Calculated properties

crystal & space group & functional & result & experiment \\
\hline
K₃LuSb₂O₆ & P3̄m1 & r2SCAN & calculated band gap 3.01 eV & - \\
YRhAl & Pnma & r2SCAN & unscreened plasma energy of free electrons 2.89 eV; least unscreened plasma energy over polarisations 1.94 eV; lowest plasmon 14.44 eV; plasmonic quality −ε1/ε2 at 633 nm 0.08; sunlight absorbed by an opaque piece 41 %; daylight through a 10 nm film 26 % & - \\
sodium iodide (NaI) & Fm3̄m & r2SCAN shifted to the HSE06 gap+SOC & onset of direct absorption at 10 per μm 5.67 eV; direct absorption at 589 nm 0.00 per μm; efficiency of an ideal solar cell 0.5 μm thick by direct absorption 0.0 % & - \\
Na2Mg2P3O9N & P213 & r2SCAN & mean Bader basin volume (Na) 9.3 Å³; mean Bader basin volume (Mg) 4.6 Å³; mean Bader basin volume (P) 2.9 Å³; mean Bader basin volume (O) 16.3 Å³; mean Bader basin volume (N) 13.9 Å³ & - \\
CrAm2TaO6 & C2/m & r2SCAN+U & magnetisation 1.05 T; spin polarisation at Fermi level 100 % & - \\
YCoGa₂ & Pnma & r2SCAN & field gradient Vzz (Y) -6.41 ×10²¹ V/m²; field gradient's asymmetry (Y) 0.99; field gradient Vzz (Co) -1.81 ×10²¹ V/m²; field gradient's asymmetry (Co) 0.91; quadrupole coupling size (Co) 18.3 MHz; highest NQR line (Co) 3.58 MHz & - \\
BaAu6Sb2 & P4/mmm & r2SCAN & interband ε2 (0.5 eV) 30; interband ε2 (0.75 eV) 23; interband ε2 (1 eV) 32; interband ε2 (1.25 eV) 32; interband ε2 (1.5 eV) 23; interband ε2 (2 eV) 15 & - \\
NaLaP₂O₇ & Pnma & r2SCAN & density 3.80 g/cm³ & density 3.81 g/cm³ (single crystal, calculated from X-ray cell, X-ray diffraction) \\